Computed values

| compound | case | method | remark | nuclear quadrupole coupling constant C_Q of ⁶⁷Zn [MHz] | asymmetry η_Q of the quadrupole coupling tensor |
|---|---|---|---|---|---|
| glassy InGaZnO₄ | Zn atom (bonded to 4 O; 2.64 Å from the defect) at interstitial H (charge -1; as a hydroxyl; nearest metals Ga at 2.5 Å, Ga at 2.5 Å, Zn at 2.6 Å, Zn at 3.0 Å and In at 3.3 Å) | r2SCAN | such values missed their lab check; a learned potential made the glass; it may ionize in a larger cell; metals trap two of the electrons, and in HSE06 such forms are almost never as stable as charge +1; includes a lasting rearrangement of the glass | 21.4 | 0.84 |